DFT results

| crystal | case | method | remark | min. O-Ru interatomic distance, d$_{min}$ [Å] | Bader charge of the O solute [e] | Voronoi atomic volume at the oxygen solute [Å3] |
|---|---|---|---|---|---|---|
| interstitial O at the asymmetric 22° grain boundary (10 -9 -1 7)/(5 -11 6 7) in hcp Ru | site ranked 3 of 136 from the most stable by a learned potential, 0.84 solute atoms per nm² | r²SCAN | the solute changed the boundary's structure | 2.03 | -0.98 | 10.6 |